First-principles data

Ti on Ga's site with added H near the interface of amorphous Al2O3 on β-Ga2O3(-201), at a depth of 2.3 Å inside the β-Ga₂O₃, measured from interface 1
functional: TASK
remark: one site in one model; a metastable level in HSE06; its depth differs with its charge; not checked against measurements
(+1/0) trap energy level above the β-Ga₂O₃ valence band (ET − EV): 3.83 eV
(0/-1) trap energy level above the β-Ga₂O₃ valence band (ET − EV): 3.80 eV

oxygen vacancy with added NH near the interface of amorphous SiO₂ on β-Ga₂O₃(-201), at a depth of 1.0 Å inside the β-Ga₂O₃, measured from interface 1
functional: HSE06
remark: one site in one model; a metastable level; the passivant doesn't stay bonded at the defect; includes a wider rearrangement of the stack; an unsure charge correction; this method missed its lab check
(+6/+5) trap energy level above the β-Ga₂O₃ valence band (ET − EV): 1.83 eV
(+5/+4) trap energy level above the β-Ga₂O₃ valence band (ET − EV): 3.66 eV